## HfO2: polar orthorhombic HfO2 with 2 H added, in charge state +2, structure ab6ae7
PBEsol results
energy change from the start: -0.51 eV

## Si: silicon with 1 C, 1 F and 1 H added, and 3 Si removed, in charge state −1, structure c8541a
PBEsol results
energy change from the start: -0.64 eV